| Crystal | Method | Singlet TS entropy relative to isolated reactants (T = 298 K, p = 1 bar) [J/(mol K)] | Zero-point energy correction to the activation enthalpy from separated reactants (singlet pathway) [kJ mol⁻¹] |
|---|---|---|---|
| gas-phase formation of AlClF2 and HCl from AlCl2F and HF by protonolysis | ωB97X-D3(BJ) | -137.2 | -2.8 |